DFT results

- BiSbAs (space group P-3m1, trigonal): r2SCAN, intrinsic part, bands filled at 300 K spin Hall conductivity in r2SCAN 697 ħ/e S/cm, spin Hall conductivity in r2SCAN with the spin along its own flow 199 ħ/e S/cm
- BaHg2As2 (space group Pnma, orthorhombic): r2SCAN meta-GGA density 8.32 g/cm³, energy above competing phases 32 meV/atom, cohesive energy 2.30 eV/atom, states at Fermi level 0.03 per eV per atom
- Y4Cr2NbSbO14 (space group C2/m): a learned potential, quasi-harmonic to first order, on a structure that the potential relaxed and DFT didn't mean linear thermal expansion at 300 K by a learned potential 8.1 10⁻⁶/K, mean linear thermal expansion from 300 to 1000 K by a learned potential 9.5 10⁻⁶/K, mean Grüneisen parameter at 300 K by a learned potential 1.80, thermal pressure coefficient at 300 K by a learned potential 4.75 MPa/K
- Ti2NbSe(0 0 1) slab (space group P4/nmm, tetragonal): r2SCAN meta-GGA work function 4.23 eV
- BaCu14O8 (space group P3121): r2SCAN+U shear modulus 6 GPa, Young's modulus 18 GPa
- ErCl3 (space group Pnnm, orthorhombic): r2SCAN+rVV10 (remark: 4f moments left out) magnetic moment 0.00 μB per atom
- Hf2IrCuSn2 (space group I-42d, tetragonal): HSE06 hybrid DFT magnetic moment 0.00 μB per atom
- Re4Pt3 (space group P-3m1, trigonal): phonons alone in r2SCAN, at 300 K mean free path of electrons at 300 K in r2SCAN 3.2 nm